Ga3Al5O12 (space group P1) by HSE06 → average volume per atom 9.7 Å^3/atom
CaPtTe2Cl2 (space group P-3m1) by r²SCAN+rVV10 → shear modulus 15 GPa, tensile modulus 37 GPa
SrLa2O4 (space group Pnma) by r²SCAN → formation energy -3.44 eV per atom
InGaSe3 (space group Cc), bands: hse06, direction: fastest, kelvin: 300, field: 100, length: 50 by ensemble Monte Carlo (on r²SCAN's valleys corrected by HSE06) → electron v_avg from x = 0 to 50 nm under an applied field of 100 kV/cm 3.05 10⁷ cm/s, MC-simulated electron mobility μ_n along the applied field 610 cm2/V·s
Ta7W (space group Pm-3) by r²SCAN → net spin moment 0.00 μB/atom
YTa3O6 (space group P-62m), start: r²SCAN, carriers: both by G0W0@r²SCAN, with spin-orbit coupling where it matters, averaged at 300 K, over all directions → average electron effective mass m_e* from G0W0 1.34 m₀, average effective mass of holes in one-shot GW 0.75 m₀
Pd5As2Se8 (space group C2/c), temperature: 600, bands: hse06, doping: 19 by Boltzmann transport at a constant relaxation time (r²SCAN's bands fitted to HSE06's, with spin-orbit coupling) → thermopower at n = 10¹⁹ cm⁻³ and T = 600 K within the constant scattering time approximation -437 μV K⁻¹, electron inertial (conductivity) effective mass at 600 K for n = 10¹⁹ cm⁻³ 1.01 m₀, complexity factor at 600 K under 10¹⁹ cm⁻³ electron doping 1.8, peak thermoelectric power factor (PF) for electrons at 600 K with a constant relaxation time of 10 fs 22.0 μW/(cm K²), doping-optimised n-type power factor along the most favourable axis at 600 K for a 10 fs scattering time 38.7 μW/(cm K²), peak σS² along the most favorable axis relative to σS² along the least favorable axis at equal n-type doping (600 K) 34.1
Ni3CuSi4 (space group Pm) by r²SCAN → electrical resistivity due to phonon scattering at 300 K in the direction of highest conductivity, calculated with r²SCAN 11.09 micro-ohm cm, resistivity anisotropy ρ_max/ρ_min (r2SCAN) 1.16, phonon-limited resistivity at 77 K from the Ziman formula (r2SCAN) 1.41 micro-ohm cm, r2SCAN phonon-limited TCR at 300 K 0.386 % per K, Drude relaxation time at 300 K (r2SCAN) 13.2 fs, plasma energy ħω_p (r2SCAN) 5.62 eV